Computed values

- r-boron nitride, two-dimensional structure, 2L: LDA (remark: doubtful) electron affinity 1.8 eV [experiment: BN (cubic, F-43m): electron affinity = -0.3 eV]
- LiOH (lithium hydroxide), Vac_O[0] in a sheet, 24-site supercell: PBE (remark: doubtful) electron affinity 1.6 eV
- Ga5AlN6 (10-10) in P31m, 4.8 Å slab: PBE electron affinity 4.2 eV
- In2GaP3 (100) in Imm2, 4.0 Å slab: LDA electron affinity 3.9 eV